First-principles data

Within DFT-r2SCAN, RuCuZn2 (I4/mmm) is found to have a mean atomic volume of 12.9 Å^3/atom.
Within DFT-r2SCAN, CrCoSi2 (P21) is found to have an E_f of -0.27 eV atom⁻¹.
Within DFT-r2SCAN, TbTiTaN4 (Pnma) (remark: 4f levels left out) is found to have a calculated bandgap energy of 0.65 eV.
Within r2SCAN+U, trigonal MgTi(BO3)2 (No. 163) is found to have a calculated density of 3.42 g cm⁻³.